Q: What does r2SCAN+rVV10 give for an isolated slab with 3 metal-atom layers built from bulk antipolar Pbca HfO₂ in the (210) orientation (hkl relative to a 10.0 Å × 5.2 Å × 5.0 Å cell, unpassivated) (remark: not checked against measurements; it may have no barrier to the lower form; only metastable)?
A: The interlayer spacing between cation layers 1 and 2 (numbered from the surface with the higher vacuum level) is 2.017 Å and the interlayer spacing between cation layers 2 and 3 (numbered from the surface with the higher vacuum level) is 1.367 Å.